Simulation summary

Calculations on a substitutional C atom complexed with a H interstitial (C_{Si}–H_{i}) in Si (charge 0, spin 1/2, about C3v symmetry, nucleus: Si with 4 Si at 2.31 to 2.35 Å, 2.31 Å from the atom with the most spin, mean of 3 alike) with PBEsol on HSE06 geometries (remark: the isotropic part lacks core polarization) yield an A_iso(²⁹Si) of 8.38 MHz and a b(²⁹Si) (A∥ = a + 2b) of 0.91 MHz.